Simulation summary

Al$_5$NP$_2$As$_2$ (R3m), keeping the Ga$_5$NP$_2$As$_2$ lattice by r²SCAN+rVV10 -> theoretical bandgap 0.40 eV
As$_2$STe$_2$, nanosheet, keeping the Sb$_2$STe$_2$ lattice by PBE -> theoretical bandgap 0.56 eV